r2SCAN+rVV10 gives Hg1 Li1 Na1 Se2 (space group #12) a VB1–VB2 splitting of 0.21 eV.
r2SCAN+rVV10 gives Be1 I3 Rb1 (space group #12) a VB1–VB2 splitting of 0.07 eV.
r²SCAN predicts that I1 O6 Rb2 Sc1 (space group #166) has a VB1–VB2 splitting of 0.42 eV.
r2SCAN+rVV10 gives Cl1 H2 I1 (space group #8) a VB1–VB2 splitting of 0.50 eV.
r2SCAN+rVV10 predicts that I1 O4 Sr1 Tc1 (space group #12) has a VB1–VB2 splitting of 0.00 eV.
r²SCAN gives Hf1 Pd3 Rb2 S6 (space group #69) a VB1–VB2 splitting of 0.09 eV.
r²SCAN gives Al1 B2 La1 O6 (space group #148) a VB1–VB2 splitting of 0.06 eV.
r2SCAN+rVV10 predicts that C9H11AlN2 (space group C2/m) has a VB1–VB2 splitting of 0.32 eV.